Simulation summary

## the gas-phase dissociative ionization e⁻ + Hf(NMe2)(OH)2 → Hf(OH)2 + NMe2⁺ (rearranged) + 2 e⁻
ωB97M-V//ωB97X-D3(BJ) results
remark: not checked against measurements
thermochemical threshold energy at 0 K: 9.40 eV

## gas-phase dissociative electron attachment e⁻ + TeMe(OtBu) → TeMe + OtBu⁻
ωB97M-V//ωB97X-D3(BJ) results
remark: not checked against measurements
thermochemical threshold energy at 0 K: 0.38 eV

## gas-phase dissociative ionization e⁻ + MnMe(CO)3 → Mn(CO)3 + CH3⁺ + 2 e⁻
CCSD(T)//ωB97X-D3(BJ) results
remark: not checked against measurements; some of this molecule's thresholds have a large triples correction; a ground state's spin is unsure; spin-contaminated
thermochemical threshold energy at 0 K: 12.34 eV

## the gas-phase dissociative ionization e⁻ + InH(NMe2) → InH + NMe2⁺ (rearranged) + 2 e⁻
r²SCAN-D4//ωB97X-D3(BJ) results
remark: not checked against measurements
thermochemical threshold energy at 0 K: 7.08 eV